DFT results

Crystal & Symmetry & System & Functional & Remark & Electron effective mass [electron masses] \\
\hline
C6Lu5Sc3 & P1 & - & r2SCAN+SOC & doubtful & 0.23 \\
Cl6PoRb2 & I4/m & - & DFT-PBEsol & - & 0.72 \\
CaPb4Te2Se3 & Cm & - & DFT-PBEsol & doubtful & 0.21 \\
HfS3Se3Zr2 & Cm & ultrathin sheet, 1-layer & rev-vdW-DF2 & doubtful & 0.41 \\
As2MgO6 & P-31m & - & PBEsol+D3(BJ) & - & 0.37 \\
AgS2Y & C2 & - & DFT-r2SCAN & - & 0.51 \\
HfS2Se2Zr & Cm & ultrathin sheet, 2 monolayers & r2SCAN+D3(BJ) & doubtful & 0.49 \\
Ag2S2Sr & P-3m1 & - & LAK & - & 0.23 \\